Relaxed structures from a DFT study of these cases:
- P on Si's site with added H near the interface of HfSiO4 on Si(001)
- P on Si's site near the interface of HfSiO4 on Si(001)

They can include metastable forms and reference structures, such as a clean host or a free molecule. Learned potentials proposed many of the starting structures, and made any amorphous part.

A periodic cell (H5Hf19O88PSi122, charge +1, net moment 1 μB), relaxed in r2SCAN:
235
Lattice="10.8885 0 0 0 10.8885 0 -1.2979 0.0441 32.6726" pbc="T T T"
O 9.233 1.422 0.133
O 1.195 3.931 0.054
O 3.584 6.808 0.068
Si 0.244 5.221 0.44
Si 4.819 5.767 0.429
Si 5.622 10.24 0.437
Si 8.094 2.496 0.621
Si 7.425 8.641 0.609
Si 10.341 0.342 0.674
Si 2.271 2.877 0.731
Si 2.544 7.921 0.715
Si 9.32 4.177 1.716
Si 6.473 1.231 1.754
Si 6.443 6.867 1.782
Si 3.836 9.522 1.842
Si 3.836 4.142 1.889
Si 9.182 9.561 1.864
Si 1.032 1.406 2.03
Si 1.096 6.719 2.048
Si 5.18 2.676 3.134
Si 7.878 5.48 3.07
Si 10.548 8.164 3.205
Si 2.456 10.876 3.211
Si 7.848 0.015 3.263
Si 10.569 2.838 3.271
Si 5.113 8.14 3.266
Si 2.495 5.418 3.369
Si 6.552 4.077 4.479
Si 9.178 6.808 4.545
Si 3.796 1.374 4.557
Si 9.216 1.416 4.583
Si 1.069 9.516 4.55
Si 6.488 9.52 4.599
Si 1.069 4.091 4.667
Si 3.81 6.815 4.682
Si 5.134 0.01 5.936
Si 10.603 0.022 5.897
Si 7.866 2.759 5.934
Si 5.205 5.413 5.925
Si 10.56 5.477 5.937
Si 7.848 8.156 5.943
Si 2.43 2.695 5.959
Si 2.408 8.185 5.967
Si 1.063 1.345 7.319
Si 6.509 1.375 7.273
Si 3.809 4.072 7.277
Si 9.229 4.103 7.315
Si 1.031 6.824 7.298
Si 6.518 6.784 7.325
Si 3.775 9.549 7.319
Si 9.233 9.543 7.252
Si 7.878 0.011 8.618
Si 5.158 2.714 8.64
Si 2.418 5.442 8.603
Si -0.325 8.191 8.639
Si -0.299 2.727 8.666
Si 7.876 5.441 8.7
Si 5.141 8.167 8.661
Si 2.418 10.89 8.696
Si 3.812 1.376 10.02
Si 9.208 1.36 10.015
Si 6.506 4.047 10.029
Si 1.09 4.097 10.002
Si 3.749 6.795 9.987
Si 9.229 6.84 10.03
Si 1.024 9.521 10.021
Si 6.532 9.542 9.999
Si 5.096 5.409 11.327
Si -0.276 5.475 11.345
Si 5.199 0.022 11.373
Si 7.84 2.678 11.415
Si 2.482 2.762 11.363
Si 2.361 8.12 11.357
Si 7.874 8.207 11.405
Si -0.331 10.886 11.372
Si 1.109 1.364 12.622
Si 6.479 6.748 12.642
Si 3.75 9.538 12.607
Si 9.231 4.114 12.65
Si 3.818 4.1 12.806
Si 1.043 6.788 12.8
Si 9.225 9.553 12.812
Si 6.481 1.343 12.864
P 4.981 8.049 13.849
Si -0.199 2.786 13.914
Si 2.455 0.023 14.011
Si 7.832 5.407 14.044
Si 5.154 2.761 14.237
Si 2.452 5.462 14.169
Si -0.312 8.17 14.155
Si 7.89 10.898 14.236
H 5.853 8.893 14.702
Si 9.345 1.505 15.281
Si 1.073 4.045 15.437
Si 9.083 6.834 15.409
Si 1.142 9.573 15.402
Si 3.702 1.372 15.492
Si 3.839 6.894 15.482
Si 6.595 4.095 15.595
Si 6.931 9.821 16.145
Si -0.134 0.216 16.595
Si -0.495 5.325 16.582
Si 5.64 5.965 16.657
Si 8.369 2.991 16.809
Si 2.771 8.606 16.815
Si 2.039 2.435 16.899
Si 7.381 7.591 16.92
Si 4.969 10.872 16.883
O 0.92 1.268 17.343
O 9.367 4.23 17.255
O 3.916 9.679 17.491
O 0.315 6.24 17.642
H 9.972 10.358 17.61
H 5.13 5.687 18.023
O 8.218 2.048 18.095
O 5.295 0.958 18.155
O 2.131 8.215 18.258
O 2.391 2.969 18.38
O 7.661 7.455 18.521
Hf 0.599 7.2 19.303
O 3.139 0.663 19.673
Si 4.762 1.047 19.669
O -0.31 0.467 19.836
O 9.915 8.578 19.769
Hf 8.842 1.732 19.97
Hf 1.526 2.126 20.03
O 9.852 5.901 20.02
Hf 3.22 9.44 19.958
O 4.184 7.755 20.092
O -0.107 3.277 20.158
O 7.513 0.391 20.3
O 5.091 2.472 20.315
O 4.355 5.068 20.266
O 1.969 6.278 20.294
O 1.274 9.225 20.312
O 8.334 3.657 20.434
Hf 8.261 7.279 20.406
Si -0.227 9.858 20.506
O 5.203 10.555 20.477
Si 9.723 4.404 20.731
Si 3.533 6.395 20.734
O 2.695 3.223 21.121
Si 4.242 3.661 21.058
O 7.602 8.991 21.279
Si 6.629 10.367 21.449
O 7.057 6.226 21.68
O 1.388 0.972 21.904
O 9.331 1.668 22.103
O 3.163 9.779 22.069
O -0.607 9.913 22.07
O 9.946 4.739 22.31
O 3.609 6.6 22.314
O 9.303 7.37 22.364
O 4.888 3.923 22.549
O 5.734 9.25 22.608
Si 2.667 0.32 22.738
O 6.917 0.577 22.656
O 3.838 1.375 22.924
Si 8.023 1.676 23.128
Si 9.666 6.043 23.242
Hf 7.346 8.013 23.214
Hf -0.182 0.398 23.332
O 7.345 3.12 23.371
Hf 6.563 5.042 23.368
Hf 4.139 8.196 23.352
O 5.735 6.975 23.919
O 2.089 8.002 24.037
O 8.256 5.921 24.081
O 1.852 10.917 24.12
Hf 4.566 2.695 24.232
O 0.056 6.186 24.191
O 8.911 1.005 24.354
O 7.834 9.164 24.665
Si 1.351 6.824 24.895
O 5.672 1.305 25.023
O -0.234 10.024 24.961
O 5.627 4.386 25.187
O 2.451 5.669 25.222
O 3.981 9.228 25.174
O 2.998 3.114 25.349
Hf 1.751 9.435 25.743
Hf 8.865 10.332 25.812
Si 2.519 4.396 26.222
O 0.967 7.682 26.214
Si 5.91 1.1 26.588
Si 4.537 9.271 26.701
O 7.451 0.694 26.921
O 1.057 4.289 26.939
O -1.052 1.181 26.951
O 5.656 8.159 27.069
O 5.073 10.728 27.1
Hf 5.708 4.425 27.239
O 1.202 10.626 27.234
O 5.612 2.495 27.308
O 8.975 9.171 27.406
O 3.58 4.614 27.46
O 3.162 9.102 27.524
O 7.625 4.715 27.747
Si 0.209 0.782 27.825
O 1.136 2.022 28.395
Si 5.8 7.653 28.63
Hf 8.407 1.106 28.686
O 5.185 6.147 28.655
Hf 0.597 4.097 28.786
O 9.568 3.208 28.898
Si 8.47 8.894 28.908
Si 8.646 4.601 28.998
O 7.384 7.68 29.007
O 3.543 0.849 29.059
O -0.925 5.613 29.063
O -0.591 0.311 29.189
O 5.251 3.813 29.54
O 7.839 10.272 29.466
Si 2.316 1.699 29.576
O 1.618 5.719 29.643
O 4.906 8.575 29.589
Hf 3.673 5.049 29.701
Hf 3.345 9.782 29.661
O 7.168 2.077 29.789
O -1.085 8.514 29.819
O 2.408 3.311 29.899
O 1.614 8.772 29.925
O 7.721 4.553 30.341
Si 6.543 3.403 30.431
Hf 0.175 7.019 30.392
O 1.581 0.667 30.602
Hf 0.197 10.101 30.735
O 3.98 5.382 31.591
O 3.842 10.262 31.563
O -0.956 6.102 31.717
H 6.55 8.278 31.913
O 6.098 3.19 31.963
O -1.047 10.79 32.038
O 0.397 8.425 32.057
H 1.678 2.214 32.318

A periodic cell (H5Hf19O88PSi122, charge +1, net moment 1 μB), relaxed in r2SCAN:
235
Lattice="10.8885 0 0 0 10.8885 0 -1.2979 0.0441 32.6726" pbc="T T T"
O 9.231 1.442 0.135
O 1.188 3.95 0.058
O 3.581 6.828 0.066
Si 0.238 5.24 0.441
Si 4.816 5.786 0.428
Si 5.617 10.262 0.438
Si 8.09 2.516 0.621
Si 7.42 8.665 0.613
Si 10.338 0.362 0.676
Si 2.265 2.898 0.735
Si 2.54 7.939 0.717
Si 9.312 4.201 1.715
Si 6.465 1.256 1.754
Si 6.436 6.892 1.785
Si 3.826 9.55 1.839
Si 3.829 4.166 1.891
Si 9.176 9.585 1.869
Si 1.025 1.43 2.034
Si 1.089 6.742 2.048
Si 5.174 2.701 3.137
Si 7.872 5.505 3.073
Si 2.449 0.013 3.216
Si 10.541 8.188 3.207
Si 7.839 0.042 3.264
Si 10.56 2.865 3.272
Si 5.103 8.173 3.264
Si 2.488 5.444 3.371
Si 6.544 4.105 4.482
Si 9.171 6.834 4.55
Si 3.786 1.404 4.561
Si 9.204 1.445 4.583
Si 1.059 9.543 4.553
Si 6.475 9.554 4.602
Si 1.058 4.12 4.668
Si 3.8 6.851 4.679
Si 5.124 0.047 5.945
Si 10.589 0.051 5.896
Si 7.857 2.787 5.939
Si 5.198 5.454 5.917
Si 10.554 5.505 5.945
Si 7.832 8.183 5.939
Si 2.421 2.729 5.962
Si 2.397 8.215 5.971
Si 9.209 9.574 7.247
Si 1.049 1.375 7.314
Si 6.492 1.42 7.289
Si 3.794 4.128 7.267
Si 9.218 4.13 7.321
Si 6.509 6.814 7.331
Si 1.022 6.857 7.308
Si 3.766 9.578 7.321
Si 7.855 0.033 8.622
Si 5.148 2.799 8.637
Si 2.416 5.484 8.621
Si 10.535 8.22 8.632
Si 2.406 0.035 8.688
Si -0.309 2.754 8.669
Si 7.869 5.472 8.709
Si 5.128 8.193 8.666
Si 9.186 1.385 10.007
Si 3.794 1.45 9.977
Si 1.081 4.13 10.003
Si 3.749 6.835 10.019
Si 9.222 6.863 10.043
Si 1 9.55 9.999
Si 6.512 9.559 10.011
Si 6.489 4.118 10.066
Si 5.173 0.105 11.311
Si 2.325 8.158 11.35
Si -0.344 0.024 11.357
Si 7.824 2.705 11.409
Si 2.467 2.796 11.366
Si -0.274 5.496 11.361
Si 5.1 5.493 11.412
Si 7.861 8.22 11.422
Si 3.556 9.793 12.448
Si 1.054 1.419 12.612
Si 9.234 4.111 12.649
Si 6.466 1.353 12.843
Si 3.819 4.112 12.817
Si 1.052 6.806 12.82
Si 6.549 6.771 12.769
Si 9.234 9.559 12.789
H 4.546 8.913 13.472
Si -0.254 2.777 13.926
Si 2.365 0.101 14.006
Si 7.875 5.363 14.068
Si 5.147 2.748 14.238
Si 2.48 5.477 14.187
Si -0.336 8.165 14.162
Si 7.844 10.847 14.189
P 5.442 7.98 14.392
Si 9.314 1.43 15.289
Si 1.07 4.031 15.421
Si 9.099 6.797 15.442
Si 1.148 9.544 15.387
Si 3.675 1.375 15.494
Si 6.614 4.042 15.591
Si 3.893 6.799 15.622
Si 6.612 9.454 15.76
Si -0.132 0.17 16.597
Si -0.481 5.282 16.597
Si 8.373 2.935 16.809
Si 5.658 5.81 16.796
Si 2.74 8.533 16.822
Si 4.901 10.777 16.811
Si 2.018 2.424 16.89
Si 7.363 7.481 16.95
O 9.373 4.178 17.245
O 0.896 1.258 17.334
O 3.863 9.627 17.481
H 9.977 10.317 17.617
O 0.331 6.167 17.68
O 5.379 0.787 18.097
O 8.22 2.01 18.108
H 5.278 5.418 18.174
O 2.078 8.19 18.264
O 2.378 2.954 18.369
O 7.673 7.488 18.546
Hf 0.6 7.151 19.327
O 3.174 0.622 19.607
Si 4.807 0.979 19.602
O -0.292 0.431 19.838
O 9.932 8.546 19.787
Hf 8.858 1.697 19.975
Hf 1.54 2.085 20.013
O 9.847 5.867 20.035
Hf 3.222 9.409 19.963
O 4.177 7.715 20.056
O 5.114 2.429 20.218
O -0.087 3.246 20.173
O 7.523 0.364 20.308
O 4.368 5.029 20.256
O 1.978 6.233 20.314
O 1.289 9.19 20.347
O 8.348 3.619 20.444
Hf 8.274 7.264 20.425
Si -0.211 9.826 20.52
O 5.218 10.519 20.478
Si 9.735 4.368 20.745
Si 3.549 6.357 20.728
Si 4.279 3.602 21.016
O 2.735 3.158 21.1
O 7.62 8.973 21.303
Si 6.639 10.345 21.461
O 7.064 6.205 21.685
O 1.409 0.932 21.891
O 9.348 1.64 22.106
O 3.184 9.749 22.07
O -0.602 9.889 22.081
O 9.957 4.709 22.322
O 3.651 6.578 22.304
O 9.315 7.344 22.377
O 4.932 3.859 22.509
O 5.746 9.229 22.62
Si 2.683 0.288 22.736
O 6.927 0.564 22.662
O 3.854 1.342 22.921
Si 8.04 1.658 23.131
Hf 7.36 7.991 23.232
Hf -0.167 0.378 23.335
Si 9.676 6.015 23.253
O 7.378 3.108 23.377
Hf 6.574 5.015 23.363
Hf 4.155 8.17 23.362
O 5.749 6.953 23.933
O 2.1 7.982 24.033
O 8.263 5.895 24.087
O 1.864 10.896 24.117
Hf 4.567 2.675 24.218
O 0.067 6.163 24.2
O 8.926 0.986 24.356
O 7.843 9.148 24.677
Si 1.364 6.808 24.896
O 5.679 1.302 25.023
O -0.223 10.007 24.965
O 5.624 4.367 25.173
O 2.468 5.656 25.216
O 3.987 9.217 25.177
O 3.001 3.099 25.34
Hf 1.76 9.422 25.747
Hf 8.877 10.319 25.817
Si 2.528 4.381 26.216
O 0.982 7.666 26.215
Si 5.919 1.096 26.587
Si 4.543 9.27 26.704
O 7.457 0.682 26.919
O -1.046 1.175 26.948
O 1.065 4.284 26.932
O 5.666 8.165 27.075
O 5.071 10.732 27.098
Hf 5.712 4.421 27.231
O 1.207 10.622 27.231
O 5.633 2.492 27.309
O 8.983 9.16 27.411
O 3.588 4.6 27.454
O 3.167 9.099 27.527
O 7.628 4.722 27.74
Si 0.215 0.78 27.823
O 1.139 2.021 28.392
O 5.184 6.149 28.649
Si 5.803 7.653 28.634
Hf 8.411 1.108 28.683
Hf 0.601 4.1 28.78
O 9.571 3.212 28.888
Si 8.473 8.893 28.913
Si 8.65 4.607 28.991
O 7.385 7.68 29.017
O 3.542 0.85 29.059
O -0.919 5.617 29.059
O -0.588 0.312 29.187
O 5.256 3.816 29.535
O 7.842 10.275 29.464
Si 2.316 1.702 29.578
O 1.623 5.724 29.636
O 4.906 8.573 29.594
Hf 3.677 5.051 29.7
Hf 3.347 9.783 29.664
O 7.175 2.079 29.791
O -1.083 8.518 29.825
O 2.41 3.314 29.897
O 1.614 8.779 29.928
O 7.727 4.557 30.334
Si 6.548 3.408 30.427
Hf 0.181 7.027 30.391
O 1.579 0.676 30.607
Hf 0.195 10.11 30.741
O 3.975 5.395 31.59
O 3.843 10.274 31.562
O -0.956 6.116 31.714
H 6.546 8.304 31.918
O 6.098 3.205 31.958
O -1.05 10.807 32.039
O 0.393 8.438 32.058
H 1.673 2.234 32.322

A periodic cell (H5Hf19O88PSi122, charge +2), relaxed in r2SCAN:
235
Lattice="10.8885 0 0 0 10.8885 0 -1.2979 0.0441 32.6726" pbc="T T T"
O 9.239 1.429 0.149
O 1.196 3.934 0.065
O 3.593 6.815 0.085
Si 0.25 5.228 0.435
Si 4.826 5.769 0.427
Si 5.625 10.242 0.438
Si 8.098 2.505 0.623
Si 7.43 8.645 0.608
Si 10.346 0.346 0.679
Si 2.275 2.877 0.729
Si 2.546 7.925 0.715
Si 9.327 4.186 1.722
Si 6.476 1.236 1.756
Si 6.449 6.872 1.785
Si 3.84 4.143 1.889
Si 3.841 9.526 1.851
Si 9.183 9.564 1.869
Si 1.039 1.411 2.037
Si 1.097 6.725 2.052
Si 5.184 2.679 3.134
Si 7.88 5.486 3.073
Si 10.55 8.169 3.206
Si 2.46 10.877 3.216
Si 7.852 0.023 3.263
Si 10.572 2.843 3.272
Si 5.116 8.141 3.27
Si 2.495 5.416 3.364
Si 6.554 4.082 4.479
Si 9.183 6.812 4.547
Si 3.799 1.38 4.558
Si 9.218 1.421 4.585
Si 1.07 9.52 4.553
Si 6.494 9.528 4.603
Si 1.072 4.095 4.671
Si 3.809 6.817 4.681
Si 5.134 0.016 5.937
Si 10.605 0.027 5.897
Si 7.868 2.764 5.932
Si 5.202 5.413 5.921
Si 10.56 5.481 5.936
Si 7.853 8.159 5.944
Si 2.431 2.696 5.959
Si 2.407 8.186 5.965
Si 1.064 1.348 7.317
Si 6.511 1.384 7.273
Si 3.808 4.075 7.276
Si 9.229 4.106 7.312
Si 1.032 6.827 7.296
Si 6.515 6.79 7.318
Si 3.775 9.55 7.313
Si 9.237 9.55 7.255
Si 7.876 0.015 8.614
Si 5.155 2.72 8.642
Si 2.415 5.442 8.599
Si -0.322 8.19 8.639
Si -0.299 2.73 8.66
Si 7.873 5.446 8.691
Si 5.139 8.17 8.654
Si 2.42 10.89 8.689
Si 3.81 1.375 10.015
Si 9.205 1.366 10.006
Si 1.088 4.099 9.998
Si 6.504 4.062 10.028
Si 3.748 6.799 9.98
Si 9.224 6.841 10.025
Si 1.031 9.525 10.02
Si 6.528 9.544 9.993
Si 5.084 5.42 11.331
Si -0.283 5.473 11.338
Si 5.197 0.022 11.369
Si 7.837 2.687 11.404
Si 2.478 2.759 11.354
Si 2.359 8.109 11.355
Si 7.868 8.21 11.396
Si -0.331 10.89 11.358
Si 1.103 1.364 12.615
Si 9.225 4.117 12.647
Si 3.751 9.536 12.614
Si 6.478 6.758 12.656
Si 6.474 1.356 12.849
Si 3.813 4.095 12.797
Si 1.034 6.782 12.793
Si 9.23 9.55 12.79
Si -0.213 2.778 13.908
P 4.944 8.024 13.854
Si 2.441 0.021 14.007
Si 7.823 5.404 14.049
Si -0.32 8.167 14.145
Si 7.9 0.021 14.2
Si 5.15 2.765 14.232
Si 2.433 5.441 14.154
H 5.853 8.899 14.78
Si 9.336 1.504 15.294
Si 1.059 4.031 15.441
Si 9.092 6.825 15.408
Si 1.127 9.566 15.392
Si 3.691 1.379 15.479
Si 3.813 6.874 15.491
Si 6.591 4.09 15.6
Si 6.838 9.753 15.995
Si -0.147 0.201 16.595
Si -0.495 5.32 16.594
Si 5.624 5.953 16.658
Si 8.361 2.988 16.824
Si 2.745 8.6 16.812
Si 2.026 2.421 16.904
Si 7.38 7.57 16.915
Si 4.948 10.874 16.86
O 0.912 1.25 17.33
O 9.356 4.232 17.261
O 3.923 9.658 17.415
O 0.324 6.238 17.639
H 9.952 10.343 17.605
H 5.127 5.684 18.031
O 5.323 0.91 18.149
O 8.217 2.032 18.097
O 2.107 8.238 18.257
O 2.385 2.952 18.378
O 7.651 7.483 18.512
Hf 0.6 7.197 19.311
O 3.147 0.644 19.649
Si 4.771 1.03 19.66
O -0.304 0.456 19.839
O 9.914 8.577 19.768
Hf 8.846 1.721 19.983
Hf 1.53 2.118 20.046
O 9.848 5.897 20.009
Hf 3.216 9.441 20.026
O 4.184 7.753 20.058
O -0.099 3.272 20.156
O 7.508 0.386 20.304
O 5.092 2.465 20.288
O 4.364 5.063 20.255
O 1.979 6.273 20.284
O 1.269 9.204 20.346
O 8.34 3.65 20.426
Hf 8.259 7.279 20.41
Si -0.23 9.849 20.519
O 5.2 10.551 20.493
Si 9.727 4.4 20.725
Si 3.545 6.394 20.72
Si 4.256 3.655 21.049
O 2.709 3.217 21.119
O 7.605 8.988 21.284
Si 6.631 10.362 21.462
O 7.06 6.223 21.674
O 1.398 0.962 21.908
O 9.333 1.663 22.104
O 3.167 9.779 22.096
O -0.615 9.914 22.08
O 9.953 4.736 22.302
O 3.627 6.615 22.297
O 9.31 7.365 22.351
O 4.905 3.916 22.537
O 5.737 9.242 22.617
O 6.922 0.574 22.664
Si 2.672 0.325 22.761
O 3.846 1.377 22.924
Si 8.029 1.672 23.134
Si 9.677 6.042 23.235
Hf 7.358 8.007 23.221
Hf -0.179 0.394 23.346
O 7.358 3.119 23.374
Hf 6.574 5.034 23.369
Hf 4.156 8.182 23.379
O 5.748 6.966 23.93
O 2.101 8.001 24.043
O 1.853 0.039 24.137
O 8.266 5.925 24.072
Hf 4.572 2.698 24.233
O 0.068 6.188 24.18
O 8.919 1.002 24.358
O 7.841 9.163 24.665
Si 1.36 6.822 24.896
O 5.674 1.309 25.027
O -0.23 10.019 24.967
O 5.633 4.385 25.182
O 2.461 5.669 25.221
O 3.984 9.234 25.186
O 3.005 3.113 25.35
Hf 1.753 9.432 25.756
Hf 8.868 10.328 25.821
Si 2.526 4.396 26.222
O 0.972 7.677 26.216
Si 5.914 1.104 26.592
Si 4.543 9.279 26.711
O 7.453 0.691 26.922
O 1.062 4.292 26.936
O -1.05 1.179 26.952
O 5.663 8.171 27.079
O 5.071 10.739 27.108
Hf 5.715 4.431 27.238
O 5.629 2.503 27.313
O 1.197 10.614 27.251
O 8.975 9.167 27.412
O 3.585 4.613 27.461
O 3.167 9.104 27.535
O 7.629 4.728 27.749
Si 0.209 0.783 27.83
O 1.14 2.022 28.393
Si 5.802 7.657 28.638
Hf 8.405 1.112 28.687
O 5.185 6.152 28.655
Hf 0.601 4.099 28.783
O 9.571 3.217 28.895
Si 8.467 8.898 28.914
Si 8.651 4.611 28.998
O 7.384 7.683 29.022
O 3.547 0.849 29.066
O -0.918 5.622 29.065
O -0.594 0.322 29.197
O 5.257 3.819 29.544
O 7.838 10.278 29.469
Si 2.318 1.701 29.576
O 1.624 5.723 29.641
O 4.904 8.576 29.6
Hf 3.677 5.051 29.697
Hf 3.343 9.781 29.659
O 7.176 2.082 29.803
O -1.086 8.521 29.825
O 2.41 3.313 29.9
O 1.609 8.77 29.926
O 7.729 4.561 30.344
Si 6.551 3.413 30.433
Hf 0.18 7.026 30.379
O 1.582 0.669 30.603
Hf 0.196 10.106 30.733
O 3.983 5.386 31.593
O 3.836 10.26 31.571
O -0.945 6.11 31.719
H 6.557 8.279 31.915
O 6.106 3.205 31.969
O -1.041 10.792 32.048
O 0.404 8.431 32.062
H 1.678 2.213 32.314

A periodic cell (H5Hf19O88PSi122, charge +2), relaxed in r2SCAN:
235
Lattice="10.8885 0 0 0 10.8885 0 -1.2979 0.0441 32.6726" pbc="T T T"
O 9.233 1.435 0.141
O 1.192 3.941 0.06
O 3.59 6.822 0.077
Si 0.245 5.235 0.435
Si 4.823 5.778 0.424
Si 5.621 10.252 0.438
Si 8.093 2.511 0.619
Si 7.425 8.655 0.608
Si 10.342 0.356 0.675
Si 2.27 2.888 0.731
Si 2.546 7.934 0.715
Si 9.32 4.193 1.713
Si 6.469 1.247 1.75
Si 6.443 6.883 1.784
Si 3.836 9.537 1.846
Si 3.836 4.156 1.886
Si 9.18 9.575 1.865
Si 1.03 1.422 2.033
Si 1.094 6.734 2.045
Si 5.179 2.692 3.132
Si 7.879 5.496 3.069
Si 2.454 0.004 3.212
Si 10.546 8.178 3.202
Si 7.844 0.032 3.258
Si 10.566 2.857 3.271
Si 5.115 8.159 3.268
Si 2.496 5.434 3.364
Si 6.549 4.095 4.476
Si 9.177 6.826 4.545
Si 1.064 9.533 4.546
Si 3.792 1.395 4.554
Si 9.206 1.436 4.576
Si 6.488 9.546 4.604
Si 1.065 4.116 4.663
Si 3.805 6.835 4.68
Si 5.13 0.038 5.939
Si 10.592 0.04 5.888
Si 7.862 2.779 5.933
Si 5.205 5.437 5.919
Si 10.557 5.497 5.94
Si 7.845 8.172 5.942
Si 2.428 2.72 5.954
Si 2.401 8.205 5.964
Si 1.046 1.372 7.299
Si 6.499 1.41 7.281
Si 3.796 4.107 7.271
Si 9.22 4.123 7.314
Si 1.028 6.846 7.3
Si 6.514 6.804 7.323
Si 3.771 9.568 7.308
Si 9.226 9.568 7.252
Si 7.863 0.027 8.615
Si 5.163 2.78 8.646
Si 2.416 5.47 8.613
Si -0.338 8.202 8.64
Si 2.408 0.027 8.668
Si -0.307 2.745 8.663
Si 7.871 5.465 8.7
Si 5.13 8.185 8.655
Si 3.766 1.444 9.974
Si 9.182 1.387 10.003
Si 1.072 4.129 9.997
Si 3.754 6.825 10
Si 9.213 6.857 10.039
Si 6.515 9.55 9.995
Si 1.007 9.569 9.998
Si 6.491 4.12 10.064
Si 5.19 0.098 11.31
Si -0.35 0.024 11.357
Si 7.824 2.708 11.406
Si 2.46 2.8 11.366
Si -0.288 5.49 11.354
Si 5.092 5.488 11.406
Si 2.332 8.127 11.352
Si 7.858 8.222 11.418
Si 3.5 9.838 12.373
Si 1.053 1.415 12.602
Si 9.229 4.109 12.654
Si 6.462 1.368 12.844
Si 3.813 4.113 12.813
Si 1.029 6.797 12.818
Si 6.544 6.768 12.757
Si 9.227 9.559 12.785
H 4.68 8.956 13.468
Si -0.252 2.771 13.936
Si 2.37 0.089 14.02
Si 7.864 5.361 14.077
Si 5.141 2.757 14.238
Si 2.462 5.472 14.174
Si -0.348 8.163 14.156
Si 7.84 10.855 14.176
P 5.389 8.038 14.363
Si 9.296 1.437 15.289
Si 1.064 4.032 15.429
Si 9.1 6.796 15.445
Si 1.125 9.539 15.383
Si 3.677 1.386 15.495
Si 6.6 4.044 15.604
Si 3.849 6.827 15.595
Si 6.609 9.484 15.759
Si -0.154 0.167 16.59
Si -0.486 5.283 16.609
Si 8.363 2.936 16.823
Si 5.638 5.843 16.758
Si 2.715 8.549 16.829
Si 4.893 10.787 16.816
Si 2.006 2.42 16.896
Si 7.369 7.496 16.943
O 9.361 4.182 17.245
O 0.885 1.25 17.302
O 3.855 9.631 17.445
H 9.966 10.308 17.613
O 0.33 6.17 17.678
O 5.372 0.786 18.103
O 8.22 1.998 18.108
H 5.215 5.519 18.141
O 2.048 8.203 18.257
O 2.366 2.939 18.373
O 7.657 7.499 18.535
Hf 0.596 7.154 19.337
O 3.17 0.62 19.61
Si 4.802 0.983 19.612
O -0.29 0.43 19.841
O 9.927 8.551 19.784
Hf 8.858 1.692 19.989
Hf 1.541 2.093 20.046
O 9.839 5.869 20.026
O 4.17 7.723 20.025
Hf 3.221 9.424 20.034
O 5.11 2.436 20.216
O -0.086 3.25 20.175
O 4.376 5.037 20.247
O 7.515 0.365 20.312
O 1.983 6.234 20.305
O 8.347 3.618 20.436
Hf 8.266 7.266 20.429
O 1.282 9.18 20.368
Si -0.217 9.825 20.529
O 5.211 10.527 20.493
Si 9.73 4.371 20.742
Si 3.555 6.367 20.715
Si 4.287 3.615 21.02
O 2.741 3.176 21.107
O 7.618 8.975 21.305
Si 6.637 10.347 21.473
O 7.064 6.208 21.681
O 1.412 0.936 21.903
O 9.345 1.642 22.108
O 3.183 9.759 22.099
O -0.609 9.896 22.088
O 9.954 4.712 22.318
O 3.661 6.601 22.287
O 9.318 7.346 22.363
O 4.94 3.87 22.509
O 5.744 9.228 22.626
O 6.927 0.566 22.669
Si 2.684 0.304 22.762
O 3.858 1.354 22.923
Si 8.041 1.658 23.139
Si 9.682 6.021 23.248
Hf 7.367 7.992 23.238
Hf -0.169 0.376 23.351
O 7.382 3.109 23.383
Hf 6.581 5.014 23.371
Hf 4.167 8.164 23.388
O 5.757 6.952 23.943
O 2.111 7.984 24.042
O 8.27 5.91 24.082
O 1.862 10.911 24.138
Hf 4.574 2.684 24.227
O 0.074 6.171 24.19
O 8.93 0.987 24.362
O 7.844 9.155 24.675
Si 1.369 6.808 24.898
O 5.678 1.302 25.027
O -0.222 10.003 24.971
O 5.63 4.371 25.173
O 2.472 5.655 25.216
O 3.99 9.227 25.189
O 3.007 3.099 25.345
Hf 1.762 9.42 25.762
Hf 8.877 10.318 25.828
Si 2.53 4.382 26.219
O 0.984 7.663 26.219
Si 5.92 1.099 26.593
Si 4.548 9.277 26.715
O 7.458 0.682 26.922
O 1.066 4.285 26.932
O -1.046 1.172 26.951
O 5.67 8.171 27.083
O 5.071 10.738 27.11
Hf 5.717 4.426 27.237
O 1.2 10.609 27.249
O 5.639 2.498 27.312
O 8.979 9.155 27.416
O 3.589 4.602 27.457
O 3.17 9.099 27.535
O 7.63 4.728 27.745
Si 0.214 0.779 27.83
O 1.143 2.02 28.392
Si 5.804 7.655 28.642
Hf 8.409 1.11 28.688
O 5.184 6.151 28.651
Hf 0.603 4.099 28.78
O 9.572 3.216 28.889
Si 8.47 8.893 28.919
Si 8.653 4.61 28.994
O 7.385 7.679 29.028
O 3.547 0.848 29.064
O -0.916 5.621 29.062
O -0.591 0.32 29.196
O 5.26 3.819 29.537
O 7.841 10.276 29.468
Si 2.32 1.701 29.577
O 1.626 5.722 29.637
O 4.904 8.573 29.602
Hf 3.677 5.05 29.697
Hf 3.345 9.782 29.663
O 7.177 2.08 29.8
O -1.084 8.521 29.829
O 2.412 3.313 29.898
O 1.611 8.772 29.927
O 7.73 4.56 30.339
Si 6.551 3.412 30.429
Hf 0.182 7.026 30.382
O 1.583 0.671 30.605
Hf 0.197 10.108 30.738
O 3.983 5.391 31.591
O 3.838 10.267 31.569
O -0.95 6.114 31.716
H 6.551 8.289 31.915
O 6.101 3.208 31.963
O -1.042 10.801 32.046
O 0.4 8.436 32.062
H 1.676 2.219 32.32
